First-principles data

crystal  symmetry  system  method  remark  result
Fe11Co  P-6m2, hexagonal  substitutional aluminum impurity at the iron site (site 6 of 6), 2.27% Al  r²SCAN  -  density of states within about 0.4 eV of the Fermi energy 0.990 states/eV per atom; spin polarisation in the vicinity of the Fermi level -73.81 %; net spin magnetic moment per cell 127.3 μ_B; largest local spin magnetic moment μ_spin 2.924 μ_B
Sn6GeSi5  Pm, monoclinic  neutral fluorine interstitial, 24-atom cell, from the pure elements  PBEsol  -  defect formation energy -2.20 eV
Ca2NiCuSn4  Amm2  (010) surface, 6.5 Å film  LDA  doubtful: it includes the strain energy of another functional's geometry  surface energy σ 0.90 J/m2
RbTlAu2I4 (010)  I222, orthorhombic  12.8 Å film  SCAN+rVV10  -  CBM depth below vacuum 3.20 eV
CsKIn2I4  P2/m, monoclinic  neutral potassium-on-indium antisite defect (site 2 of 2), 32-atom cell, from the pure elements  PET-OMat-S (machine-learned potential)  -  defect formation energy -2.06 eV
Zr2Ge  -  (100) film, about 10 Å thick, with Hf for the outermost Zr  HSE06  -  calculated bandgap energy 0.00 eV
Cd2ZnTe3  Pm, monoclinic  substitutional iodine impurity at the tellurium site (site 5 of 6), 1 in 12  AM05  -  calculated max. energy gap near EF 0.820 eV; calculated energy gap between occupied and unoccupied states 0.000 eV
In5GaAl2N2P6  Cm, monoclinic  -  PBEsol  -  ΔH_mix relative to Ga3AlNP3 (R3m) and In3AlNP3 (R3m) -22.71 meV atom⁻¹
MgNbPd6  P4/mmm  neutral Mg-on-Nb antisite, 32-atom cell  HISS  -  density of states within about 0.4 eV of the Fermi energy 0.382 states/eV per atom
In2PbBr6  R3  Zn substituting for In (site 1 of 2), 1 in 8  PBEsol  -  substitutional energy 0.95 eV
Mn2AuC (11-20)  R-3m, rhombohedral  4.3 Å film  PBEsol+DMFT  -  maximum long-time d-shell magnetic moment in the paramagnetic phase 3.134 μ_B; largest equal-time local magnetic moment of any d shell 3.383 μ_B
Ge3Si2C  P3m1, trigonal  -  PET-OMAD-S (machine-learned potential)  -  volume 18.1 Å³ per atom